{"formula": "hexagonal ruthenium(10-11) with a rhombohedral gallium oxide (01-12) overlayer", "xc": "r2SCAN+rVV10", "remark": "an idealized interface; this method failed its lab check", "inverse interface capacitance with frozen ions [m²/F]": -1.4, "added equivalent oxide thickness with frozen ions [Å]": -0.5}
{"formula": "tetragonal iridium oxide (110) with a cubic magnesium oxide (100) overlayer", "xc": "r2SCAN+rVV10", "remark": "an idealized interface; this method failed its lab check", "inverse interface capacitance with frozen ions [m²/F]": 1.4, "added equivalent oxide thickness with frozen ions [Å]": 0.5}
{"formula": "tetragonal dimolybdenum nitride (100) with a cubic barium fluoride (111) overlayer", "xc": "r2SCAN+rVV10", "remark": "an idealized interface; this method failed its lab check", "inverse interface capacitance with frozen ions [m²/F]": -0.8, "added equivalent oxide thickness with frozen ions [Å]": -0.3}
{"formula": "cubic platinum(100) with a hexagonal beryllium oxide (10-10) overlayer", "xc": "r2SCAN+rVV10", "remark": "an idealized interface; this method failed its lab check", "inverse interface capacitance with frozen ions [m²/F]": -0.8, "added equivalent oxide thickness with frozen ions [Å]": -0.3}